Formula	Symmetry	System	Functional	Result
Ru2As3P	Pm	biaxially strained by -1.2% in the (001) plane	r2SCAN0	computed direct band gap 2.410 eV
potassium scandium thallium chloride K2ScTlCl6	R3	R3 atomic arrangement with 30% mixed pairs	HLE17	computed energy gap 3.7 eV